GaAl2As3 (Immm, No. 71)
functional: LDA
Debye temperature (elastic): 306.2 K

ScRh2NiB (P4/mmm, No. 123)
functional: r2SCAN
a-axis length: 4.099 Å
length of lattice vector c: 3.857 Å
mass per unit volume: 8.206 g/cc
⟨dNN⟩: 2.154 Å
shortest B–neighbor distance in the first coordination shell: 1.928 Å
longest B bond length in the first coordination shell: 2.050 Å